Computed values

compound  space group  system  theory  remark  result  experiment
NbS2  R-3m  -1.2% biaxial strain in the (0001) plane  HSE12s  -  D(E) averaged from about 0.2 eV below to about 0.2 eV above E_F 0.501 states/eV per atom; avg. Fermi velocity v_F 5.193 10⁵ m/s  -
rhombohedral CoPd  R-3m  at 6 GPa  LDA  -  D(E) averaged from about 0.2 eV below to about 0.2 eV above E_F 1.067 states/eV per atom; avg. Fermi velocity v_F 3.638 10⁵ m/s; spin polarization near the Fermi level -72.02 %; maximum site-projected spin moment 1.826 μ_B; magnetocrystalline anisotropy energy (MAE, easy axis positive) 0.127 meV atom⁻¹; uniaxial magnetocrystalline anisotropy constant K_u (positive for easy axis) 1.635 MJ/m³  CoPd (phase not stated) at ambient pressure: ordered moment 2 μB (for Co, neutron diffraction)
Ti4W5  P-3m1  -2% biaxial strain in the (10-10) plane  HSE03  -  D(E) averaged from about 0.2 eV below to about 0.2 eV above E_F 0.956 states/eV per atom; E_strain 13.10 meV atom⁻¹; average in-plane stress (tensile positive) -6.577 GPa  -
HfZrAl  P63/mmc  -  r2SCAN  -  D(E) averaged from about 0.2 eV below to about 0.2 eV above E_F 0.869 states/eV per atom; G_H 62.98 GPa; aggregate Young's modulus Y (VRH) 159.2 GPa; C11 199.7 GPa; C12 95.86 GPa; C13 55.69 GPa  -
Mo4W5  C2/m  -  PBEsol  -  D(E) averaged from about 0.2 eV below to about 0.2 eV above E_F 0.529 states/eV per atom  -
tetragonal Pd5SeY  P4/mmm  ε_[001] = +1.5%, uniaxial  HSE06  -  D(E) averaged from about 0.2 eV below to about 0.2 eV above E_F 0.348 states/eV per atom  -
monoclinic CaGaIrO6Sr  Cm  ε_[001] = +2%, uniaxial  r2SCAN  doubtful: two programs disagree under PBEsol  D(E) averaged from about 0.2 eV below to about 0.2 eV above E_F 0.344 states/eV per atom; spin polarization near the Fermi level -97.24 %  -
tetragonal NiP2Si  P-4m2  (001) in-plane biaxial strain of +1%, no out-of-plane cell relaxation  GAM  -  D(E) averaged from about 0.2 eV below to about 0.2 eV above E_F 0.442 states/eV per atom; avg. Fermi velocity v_F 4.548 10⁵ m/s; E_strain 2.148 meV atom⁻¹; average in-plane stress (tensile positive) 2.136 GPa  -
cubic TaTi2  Fd-3m  -  r2SCAN+rVV10  -  D(E) averaged from about 0.2 eV below to about 0.2 eV above E_F 1.366 states/eV per atom; spin polarization near the Fermi level -12.86 %; maximum site-projected spin moment 0.699 μ_B  -
orthorhombic Hf2OPd  Cmcm  using the Hf2PdN cell parameters  PBEsol  -  D(E) averaged from about 0.2 eV below to about 0.2 eV above E_F 0.359 states/eV per atom  -
MgPd5Sn  P4/mmm  -  LDA  -  D(E) averaged from about 0.2 eV below to about 0.2 eV above E_F 0.621 states/eV per atom  -
orthorhombic AlSb2Ti5Zr  Amm2  -  HSE06  -  D(E) averaged from about 0.2 eV below to about 0.2 eV above E_F 0.228 states/eV per atom  -
Ta5Mo3  P4/mmm  -  rVV10  -  D(E) averaged from about 0.2 eV below to about 0.2 eV above E_F 0.913 states/eV per atom  -
FePtPdCu  F-43m  -  LDA  -  D(E) averaged from about 0.2 eV below to about 0.2 eV above E_F 0.800 states/eV per atom; avg. Fermi velocity v_F 2.797 10⁵ m/s; spin polarization near the Fermi level -74.90 %; maximum site-projected spin moment 3.070 μ_B  -
hexagonal Al3Co2PdZr3  P-62m  -  PBEsol  -  D(E) averaged from about 0.2 eV below to about 0.2 eV above E_F 0.554 states/eV per atom  -
hexagonal AlPdU  P-62m  -  PBEsol  -  D(E) averaged from about 0.2 eV below to about 0.2 eV above E_F 1.888 states/eV per atom; spin polarization near the Fermi level 68.74 %; maximum site-projected spin moment 1.821 μ_B  -
monoclinic GePb4Sn  Cm  uniaxial [010] strain of -3%, laterally clamped  r2SCAN  -  D(E) averaged from about 0.2 eV below to about 0.2 eV above E_F 0.191 states/eV per atom; E_strain 6.264 meV atom⁻¹; uniaxial stress σ (positive in tension) -1.716 GPa  -
tetragonal Mg5Zr3  I4/mmm  biaxial ε_∥ = -3%, (001) plane  LDA  -  D(E) averaged from about 0.2 eV below to about 0.2 eV above E_F 0.931 states/eV per atom  -
monoclinic HfN5Nb4  C2/m  -  PBEsol  -  D(E) averaged from about 0.2 eV below to about 0.2 eV above E_F 0.393 states/eV per atom  -
tetragonal B2Ti2W  P4/mbm  -  WC  -  D(E) averaged from about 0.2 eV below to about 0.2 eV above E_F 0.432 states/eV per atom  -
monoclinic Au5Ni  P2/m  -  optB86b-vdW  -  D(E) averaged from about 0.2 eV below to about 0.2 eV above E_F 0.467 states/eV per atom  -
monoclinic Pt2Se3TaTe3  Cm  at 4 GPa  HSE06  doubtful: the average over energy may be far from the value at the Fermi level itself, and can even change the other way  D(E) averaged from about 0.2 eV below to about 0.2 eV above E_F 0.400 states/eV per atom  -
rhombohedral BiLuO2  R-3m  uniaxial [0001] strain of +1.5%, laterally clamped  rMS-RPBEl  -  D(E) averaged from about 0.2 eV below to about 0.2 eV above E_F 0.126 states/eV per atom  -
orthorhombic MoSi4Ti3  Pmmm  biaxial ε_∥ = +3%, (001) plane  HSE06  -  D(E) averaged from about 0.2 eV below to about 0.2 eV above E_F 0.294 states/eV per atom  -